Computed values

Formula; Symmetry; Theory; Result
SrYNi2P2; P-3m1, #164; r2SCAN; states at the Fermi level 0.29 per eV per atom
Sc2Rh4ZnIn; R-3m, #166; r2SCAN; bulk modulus 166 GPa